We ran MS2 on BaSrPt<sub>2</sub>O<sub>6</sub> (space group P3m1) (remark: doubtful: it includes the strain energy of another functional's geometry) and found that its heat of formation is -1.7 eV atom⁻¹. When Ni<sub>4</sub>BPb (space group P4/mmm) is calculated with LAK, the DOS within ~0.2 eV of E<sub>F</sub> is 0.576 states/eV per atom. We ran r²SCAN on SnGe<sub>4</sub>Si<sub>7</sub> (space group P3m1) ((0001) biaxial strain, ε = +3%) and found that its unit-cell edge length a is 4.076 angstrom, its lattice constant c is 19.27 angstrom, its volumetric mass density is 3.628 g/cm3, its avg. NN distance r<sub>NN</sub> is 2.414 angstrom, its shortest bond length from Sn to its first coordination sphere is 2.561 angstrom and its longest Sn–neighbour distance in the first coordination sphere is 2.602 angstrom. When VPbGe (space group P3<sub>1</sub>12) is calculated with PET-OMat-S (machine-learned potential) (remark: without LO-TO splitting), the ω<sub>max</sub>(Γ) is 220 1/cm.